First-principles data

compound & symmetry & system & functional & remark & ionization energy [eV] \\
\hline
CdHgSSe & R3m & (11-20) face, 6.3 Å thick & PBE+D3 & - & 5.48 \\
tetragonal hafnium(IV) oxide & - & (100) face, 9.0 Å thick & r²SCAN & - & 5.29 \\
Al6C3SeS2 & - & (10-10)-cut slab, ~10 Å slab cut parallel to {11-20} of the hexagonal parent structure, with In occupying the outermost Al sites & GGA-PBE & - & 4.43 \\
WSSe & P3m1 & 2D sheet, 3-layer slab & PBE+D3(BJ) & doubtful & 4.46 \\
MgCd2Te3 & P3m1 & (11-20) surface, 7.0 Å film & DFT-LDA & - & 5.62 \\
B3As2Sb & P3m1 & (11-20) face, 7.0 Å thick & r²SCAN & - & 5.22 \\
Bi2ScSbSe2Te4 & - & neutral antimony-on-bismuth antisite defect (SbBi) (6-fold site) in a sheet, 20 atoms/cell & GGA-PBE & doubtful & 5.44 \\
LaAgO2 & R-3m & (11-20) face, 7.7 Å thick & PBE+D3 & - & 4.32 \\
Ga3PAs2 & P6_3mc & (10-10) face, 6.8 Å thick & HSE06@PBE & - & 5.37 \\
wurtzite aluminum monophosphide & - & (10-10) face, 16.7 Å thick & HSE06@PBE & - & 6.15 \\
In2TeS & Pmn21 & (100) surface, 8.5 Å film & GGA-PBE & - & 5.31 \\
In4GaP3Sb2 & R3m & (11-20) surface, 4.3 Å film & GGA-PBE & - & 5.04 \\